DFT results

| compound | space group | system | lab value | method | remark | result |
|---|---|---|---|---|---|---|
| rhombohedral CdH12TeO9 | R3, no. 146 | - | - | G0W0+BSE | - | exciton binding energy (lowest direct state) 1.605 eV; lowest dipole-allowed exciton energy 5.620 eV; n_BSE(589 nm) 1.690 |
| monoclinic C4H4O2 | P21, no. 4 | at 1 GPa | - | HSE06+BSE | - | exciton binding energy (lowest direct state) 2.567 eV; lowest dipole-allowed exciton energy 3.791 eV |
| trigonal AgSnGaF6 | P3, no. 143 | -0.75% biaxial strain in the (0001) plane | - | HSE06+BSE | - | exciton binding energy (lowest direct state) 2.074 eV; lowest dipole-allowed exciton energy 4.502 eV; n_BSE(589 nm) 1.916 |
| tetragonal LaGaH4F2 | I4/mmm, no. 139 | - | - | HSE06+BSE | doubtful | exciton binding energy (lowest direct state) 1.295 eV; lowest dipole-allowed exciton energy 2.706 eV |
| tetragonal C2HgN2 | I-42d, no. 122 | +3% shear strain between [110] and [001] | unstrained C2HgN2 (I-42d): refractive index 1.645 (at 589 nm, 298 K) | HSE06+BSE | - | exciton binding energy (lowest direct state) 1.580 eV; lowest dipole-allowed exciton energy 5.124 eV; n_BSE(589 nm) 1.739 |
| tetragonal calcium hydride fluoride (CaHF) | P4222, no. 93 | - | - | HSE06+BSE | - | exciton binding energy (lowest direct state) 1.240 eV; lowest dipole-allowed exciton energy 3.420 eV; onset energy of strong light absorption (abs. coeff. 10/μm) 3.262 eV; reflectance at 589 nm 8.867 %; refractive index at 589 nm 1.848 |
| Mg2ZrPbO6 | R3 | +2% biaxial strain in the (0001) plane | - | HSE06+BSE | - | exciton binding energy (lowest direct state) 0.601 eV; lowest dipole-allowed exciton energy 3.238 eV; n_BSE(589 nm) 2.245 |
| cubic calcium hexafluorotitanate (CaTiF6) | Fm-3m, no. 225 | +1% biaxial strain in the (001) plane | - | HSE06+BSE | - | exciton binding energy (lowest direct state) 3.808 eV; lowest dipole-allowed exciton energy 4.431 eV; n_BSE(589 nm) 1.559 |
| monoclinic La2C2N4O | C2/c, no. 15 | - | - | HSE06+BSE | doubtful | exciton binding energy (lowest direct state) 0.625 eV; lowest dipole-allowed exciton energy 4.124 eV; n_BSE(589 nm) 2.225 |
| tetragonal Ca3Sc2O6 | I4/mmm, no. 139 | on the lattice of Ca3Al2O6 | - | HSE06+BSE | - | exciton binding energy (lowest direct state) 0.689 eV; n_BSE(589 nm) 2.010 |
| double perovskite NaLa2TaO6 | - | - | - | HSE06+BSE | doubtful | exciton binding energy (lowest direct state) 0.969 eV; lowest dipole-allowed exciton energy 5.018 eV; n_BSE(589 nm) 2.131 |
| rock-salt CaO | Fm-3m | -1.2% biaxial strain in the (110) plane | unstrained CaO (Fm-3m): refractive index 1.838 (free lime in clinker) | HSE06+BSE | - | exciton binding energy (lowest direct state) 0.458 eV; lowest dipole-allowed exciton energy 5.157 eV; n_BSE(589 nm) 2.006 |